Calculated properties

| formula | space group | case | functional | remark | result |
|---|---|---|---|---|---|
| Si-N bond scission by aqueous HCl in Si(NHSiH₃)₂F-NHSiH₃ (a model cluster for Si3N4) | - | associative reaction path, 1 M etchant as a preformed complex, 3 added explicit waters | r2SCAN-D4/SMD//B3LYP-D4 | this method missed its lab check | reactant-complex free energy at 25 °C, referenced to the free reactants 23.7 kJ mol⁻¹; Gibbs free energy of the first transition state (Si-Cl bond formation) relative to the separated reactants at 25 °C 41.7 kJ mol⁻¹; G_rel of the intermediate (adduct, 25 °C, separated reactants as reference) 32.5 kJ mol⁻¹; Gibbs free energy change ΔG on going from the separated reactants to the second TS (Si–N scission) at 25 °C 58.4 kJ mol⁻¹; G(product complex) − G(separated reactants) at 25 °C 6.9 kJ mol⁻¹ |
| amorphous In-Ga-Zn oxide (In:Ga:Zn = 5:1:3) | - | In atom (neighbours O at 2.13, 2.16, 2.16, 2.20, 2.24 and 2.25 Å; nearest metal Ga at 2.90 Å; 2.87 Å from the defect) at interstitial H (charge 0; as H on metal; nearest metals Zn at 1.7 Å, In at 2.7 Å, In at 2.9 Å, Zn at 2.9 Å and In at 3.5 Å) | HSE06 on r2SCAN geometries | a learned potential made the glass; the structure isn't a minimum in HSE06; this form is never the stable one in HSE06 | s-orbital spin population in the atom's PAW sphere -0.002 electrons; on-site p spin magnetisation within the PAW radius -0.002 electrons; local d spin magnetization in the PAW sphere 0.000 electrons |
| substitutional N on an O site near the amorphous HfO₂/amorphous InGaZn₄O₇ interface | - | within non-crystalline InGaZn₄O₇, 6.7 Å from interface no. 1 | HSE06 hybrid DFT | one site in one model; a metastable level; the glass itself may hold the carrier; this method missed its lab check | Fermi level above the amorphous InGaZn₄O₇ VBM at which charge states 0 and -1 have equal formation energy 1.55 eV |
| gas-phase oxidative addition IrCp(CO) + HI → IrHCpI(CO) | - | - | PW6B95-D3(BJ) on a saddle from the learned potential OrbMol-v2 | not checked against measurements; DFT didn't confirm this saddle; strong spin-orbit coupling is left out | transition-state electronic energy relative to the separated reactants (triplet path) -5.8 kJ/mol |
| hafnium monosilicide (HfSi) | No. 62 | oxygen displaced off-center from the silicon lattice site | PBEsol + defect scattering theory | not checked against measurements; only the initial slope, as a whole at.% may add far less; spin-orbit coupling would change it | orientationally averaged specific residual resistivity (dilute limit) 38.6 μΩ cm per at.% |
| amorphous oxide of In and Zn in the atomic ratio 1:5 | - | Zn atom (bonded to 4 O; 2.39 Å from the defect) at interstitial H (charge -1; as a hydroxyl; nearest metals In at 2.3 Å, Zn at 2.4 Å, Zn at 2.5 Å, Zn at 2.5 Å and Zn at 2.6 Å) | r2SCAN meta-GGA | such values missed their lab check; a learned potential made the glass; metals trap two of the electrons, and in HSE06 such forms are almost never as stable as charge +1 | zinc-67 quadrupolar coupling C_Q -16.9 MHz; EFG asymmetry parameter η 0.18 |
| hafnon (hafnium silicate) | - | complex of a F dopant on an O site and interstitial H, defect charge 0, C1 point symmetry | PBEsol at r2SCAN's lattice | - | H-Si bond distance at the defect in the 96-site cell with one k-point 1.481 Å; F-H bond distance at the defect in the 96-site cell with one k-point 2.041 Å |
| dissociation of gaseous CF₃OCH₃ into CF₃ and OCH₃ | - | parent molecule: methyl trifluoromethyl ether | ωB97M-V//ωB97X-D3(BJ) | not checked against measurements | energy required to break the bond at T = 0 K 4.46 eV |
| diamond cubic Si | Fd-3m | Al on Si's site next to In on Si's site, charge -1, spin 1/2, about C3v symmetry, nucleus: Si with 4 Si at 2.34 to 2.36 Å, 6.17 Å from the atom with the most spin, mean of 3 alike | DD-PBE0 on HSE06 geometries | the isotropic part lacks core polarization | ²⁹Si isotropic hyperfine coupling constant -14.5 MHz; b(²⁹Si) (A∥ = a + 2b) -3.14 MHz |
| amorphous In-Ga-Zn-O (In:Ga:Zn = 5:1:6) | - | Zn atom (neighbours O at 1.89, 2.04, 2.15, 2.19 and 2.47 Å; H at 1.78 Å; nearest metal Zn at 2.50 Å; 1.78 Å from the defect) at interstitial H (charge 0; as H on metal; nearest metals Zn at 1.8 Å, Zn at 1.8 Å, Zn at 1.8 Å, In at 2.9 Å and Zn at 3.3 Å) | r2SCAN meta-GGA | a learned potential made the glass; the structure isn't a minimum in HSE06; this form is never the stable one in HSE06 | s-orbital spin population in the atom's PAW sphere -0.004 electrons; on-site p spin magnetisation within the PAW radius -0.006 electrons; local d spin magnetization in the PAW sphere 0.060 electrons |
| non-crystalline SiO₂ with 4.1 surface OH groups per square nanometer | - | reaction O-H* + AlMe2(OiPr) → O-AlMe2* + iPrOH (AlMe2(OiPr) = isopropoxodimethylaluminium) at a full inhibitor layer of bis(dimethylamino)dimethylsilane (bound by SiMe2(NMe2)2 + H* → SiC4H12N* + C2H7N; 2.1 per nm²), less one molecule per cell,, 1.45 nm² surface unit cell, gas-phase pressure of 10 Pa | transition-state theory on ωB97M-V//r2SCAN+rVV10 | not checked against measurements; one patch of a glass that a learned potential made; the reference layer relaxed to a lower form; the slab has a lower form; with estimated vibrations | log10 of the net rate per site in s⁻¹ at 150 °C, ignoring competing reactions 2.9; log10 of the net rate per site in s⁻¹ at 250 °C, ignoring competing reactions 4.2; log10 of the net rate per site in s⁻¹ at 350 °C, ignoring competing reactions 4.0 |
| dissociative ionization of gaseous S(OH) by electron impact yielding S⁺ + OH + 2 e⁻ | - | - | r2SCAN-D4//ωB97X-D3(BJ) | not checked against measurements | 0 K thermochemical threshold energy 13.68 eV |
| monoclinic zirconia | No. 14 | interstitial Ni, lowest-energy structure on the migration pathway | r2SCAN meta-GGA | not checked against measurements | relaxation volume of the defect with charge 0 5.3 Å3 |
| Mg/Hf co-doped rocksalt AlN with 8.33% Mg and 8.33% Hf on the cation sites | - | fully relaxed, single Al₄₀Mg₄Hf₄N₄₈ SQS | HSE06 on r2SCAN+rVV10 geometries | not checked against measurements | valence band offset relative to the wurtzite phase (anion-aligned) 0.50 eV; shift of the conduction band minimum from its wurtzite-phase value, referenced to the anions -0.04 eV |
| alpha-arsenic triselenide | - | interstitial F | DD-RSH-CAM | the guest may have taken a host atom's site | F–As nearest-neighbour bond length for charge +3 1.74 Å |
| solid ZrF4 | - | framework structure, space group P42/m, 8 formula units per primitive cell | r2SCAN-D4//rev-vdW-DF2 | the same calculation in rev-vdW-DF2 missed its lab check on differences between like compounds; melting and decomposition are ignored | decadic logarithm of the saturation pressure p_sat in Pa at 25 °C -24.8; decadic logarithm of the saturation pressure p_sat in Pa at 400 °C -2.1; decadic logarithm of the saturation pressure p_sat in Pa at 450 °C -0.9; decadic logarithm of the saturation pressure p_sat in Pa at 500 °C 0.2; sublimation temperature at 1 Torr vapor pressure 888 K |
| orthorhombic Pca2₁ HfO₂ | - | biaxially strained (0%) (111) film, monodomain state, direction 1 the long axis and direction 3 the polar axis, with P measured from fluorite | DFT-LDA | not checked against measurements | piezoelectric tensor element e33 -1.47 C m⁻²; piezoelectric tensor element e31 -1.27 C m⁻²; piezoelectric tensor element e32 -1.36 C m⁻²; piezoelectric tensor element e15 -0.16 C m⁻²; piezoelectric tensor element e24 0.71 C m⁻² |
| an O vacancy near the interface of amorphous Al2O3 on amorphous InGaZn4O7 | - | 3.7 Å into the amorphous InGaZn4O7 from interface 1, at a site bonded to 1 In + 3 Zn, Fermi level at the VBM of amorphous InGaZn4O7, against O2 molecules | r2SCAN meta-GGA | one site in one model; not checked against measurements | defect formation energy in charge state +1 2.52 eV; defect formation energy in charge state 0 3.35 eV |
| cubic boron nitride | - | interstitial F, defects of charge +1, ignoring scattering from mobile carriers | HSE06 (partly with r2SCAN force constants) + T-matrix and Boltzmann transport | the same calculation in r2SCAN missed its lab check on dopants that give free carriers; the defect's scattering is probably a little low; from a small supercell, whose images affect the defect strongly | lattice thermal conductivity κ_L (300 K, 1e17 defects/cm³) 904 W/m-K; κ_lat(300 K) at a defect concentration of 1×10¹⁸ cm⁻³ 893 W/m-K; κ_L at room temperature with 1 × 10¹⁹ defects/cm³ 808 W/m-K; lattice heat conductivity for 1 × 10²⁰ defects per cubic centimetre at room temperature 504 W/m-K; lattice part of the thermal conductivity at room temperature with 1 × 10²¹ defects per cm³ 192 W/m-K |
| amorphous WO3 with 4.1 OH per nm² (a model of tungsten's native oxide) | - | reaction [C4H12NSi]H* + MoO2Cl2 → [C4H12NSi]MoO2Cl* + HCl at a full inhibitor layer of bis(dimethylamino)dimethylsilane (bound by SiMe2(NMe2)2 + 2 H* → SiC4H13N* + C2H7N; 2.0 per nm²), 1.46 nm² cell, gas at 10 Pa | transition-state theory on ωB97M-V//r2SCAN+rVV10 | not checked against measurements; a product has no bond to the surface, and might desorb; from a constrained structure, not a true saddle; one patch of a glass that a learned potential made; other bonds change too; the reference layer relaxed to a lower form; with estimated vibrations | log10 of the net rate per site in s⁻¹ at 250 °C, ignoring competing reactions -2.4; log10 of the net rate per site in s⁻¹ at 400 °C, ignoring competing reactions -2.0; log10 of the net rate per site in s⁻¹ at 550 °C, ignoring competing reactions -1.7 |
| W_Ni substitutional defect 0.7 Å beneath the Ni-terminated (100) surface of δ-Ni₂Si | - | lattice parameters b < a < c | rev-vdW-DF2 | this method missed its lab check on pure metals; the clean slab may be magnetic | substitution energy of W for Ni relative to solid W and ferromagnetic bulk Ni 2.28 eV |
| gaseous Mo(CF3)Cl5⁺ | - | doublet, rearranged, cation of: pentachloro(trifluoromethyl)molybdenum | ωB97X-D3(BJ) | - | Hirshfeld atomic charge of Mo 0.70 e; lowest Cl Hirshfeld atomic charge 0.00 e; highest net charge on an individual chlorine atom from Hirshfeld population analysis 0.06 e; Hirshfeld spin on Mo 0.76; least positive Hirshfeld spin population of any chlorine atom 0.00; highest Hirshfeld spin population among the chlorine atoms 0.10 |
| amorphous In-Ga-Zn oxide (In:Ga:Zn = 1:3:6) | - | O atom (bonded to 2 In and 2 Zn; 3.89 Å from the defect) at an O vacancy (charge 0; the missing O was bonded to 1 Ga and 3 Zn; nearest metals Zn at 1.5 Å, Zn at 1.6 Å, Zn at 1.9 Å, Ga at 2.6 Å and Zn at 3.1 Å) | LAK on r2SCAN geometries | such values missed their lab check; a learned potential made the glass; includes a lasting rearrangement of the glass | ¹⁷O NMR quadrupolar coupling parameter C_Q 2.78 MHz |
| amorphous In-Ga-Zn-O (In:Ga:Zn = 10:1:1) | - | O atom (bonded to 3 In at 2.04 to 2.10 Å) (the lower in coupling of 2 such), melt-quench model no. 4, without defects | r2SCAN with semicore states | such values missed their lab check; a learned potential made the glass | ¹⁷O NMR quadrupolar coupling parameter C_Q 4.52 MHz |
| Nb_W–V_S complex in free-standing monolayer 2H-WS₂ | - | - | r2SCAN+rVV10 | such values missed their lab check | (0/+) CTL above the VBM -0.27 eV; (0/+) CTL below the CBM 2.24 eV; ε(+1/0) vs. vacuum -6.22 eV; (−/0) CTL above the VBM 0.56 eV; (−/0) CTL below the CBM 1.41 eV; ε(0/-1) vs. vacuum -5.39 eV |
| hexagonal wurtzite AlN having Zn on 6.25% of its cation sites and compensating vacancies on 2.08% of its N sites | - | fully relaxed, single Al₄₅Zn₃N₄₇ SQS | DFT-LDA | not checked against measurements | lattice constant a 3.105 Å; cell length c 4.964 Å |
| D022-TiGa₃ | No. 139 | r²SCAN geometry | HSE06 + Boltzmann transport with a constant mean free path | the same calculation in r2SCAN missed its lab check | apparent carrier concentration from the magnitude of the mean Hall coefficient at 295 K 2.80 ×10²² cm⁻³; μ_H(295 K) per nm of mean free path 1.54 cm² V⁻¹ s⁻¹ |
| IGZO (InGaZnO₄) | No. 10 | complex of an In vacancy and interstitial H, Ga and Zn ordered in rows, charge -1, spin 1/2, on the In site with 6 O at a mean 2.19 Å, about Cs symmetry, nucleus: Zn with 5 O at 1.97 to 2.20 Å, 2.02 Å from the atom with the most spin | DD-PBE0 on HSE06 geometries | - | C_Q(⁶⁷Zn) -7.80 MHz; net unpaired spin inside the atomic Voronoi polyhedron 0.007 electrons |
| gas-phase reaction SiHMe(OEt)2 + NH3 → SiHMe(NH2)(OEt) + EtOH | - | - | transition-state theory on PBE0-D3(BJ) | not checked against measurements; the barrier from the reactants' complex may be much higher | log10 of the pseudo-first-order rate coefficient (s⁻¹) at 200 °C under 100 Pa of the co-reactant -9.7; log10 of the pseudo-first-order rate coefficient (s⁻¹) at 300 °C under 100 Pa of the co-reactant -7.7; log10 of the pseudo-first-order rate coefficient (s⁻¹) at 400 °C under 100 Pa of the co-reactant -6.3 |
| ScCd3 | P63/mmc | r2SCAN structure | HSE06 hybrid DFT | - | ballistic conductance per unit area across the (0001) plane 0.537 ×10¹⁵ S/m²; ballistic conductance per unit area across the (101̄0) plane 0.481 ×10¹⁵ S/m²; ballistic conductance per unit area across the (112̄0) plane 0.490 ×10¹⁵ S/m²; ballistic conductance per unit area across the (101̄1) plane 0.526 ×10¹⁵ S/m² |
| sinoite (disilicon dinitride oxide) | - | complex of a F dopant on an O site and a Si vacancy, charge -1, spin 1, about C1 symmetry, nucleus: N with 2 Si at 1.69 to 1.71 Å, 3.04 Å from the atom with the most spin | PBEsol on HSE06 geometries | - | isotropic part of the nitrogen-14 hyperfine tensor 18.8 MHz; b(¹⁴N) in A∥ = a + 2b 13.7 MHz; ¹⁴N quadrupole coupling constant e²qQ/h 3.54 MHz; net unpaired spin inside the atomic Voronoi polyhedron 0.657 electrons |
| P adatom overlayer on Co/Si-terminated CoSi₂(110) | - | 1.21 nm² of surface per periodic cell | optB88-vdW//rev-vdW-DF2 | not checked against measurements; lies above a mixture of thinner and denser layers in rev-vdW-DF2 | integral formation energy per adsorbate at 7.4 nm⁻², PH₃(g)/H₂(g) references -0.78 eV |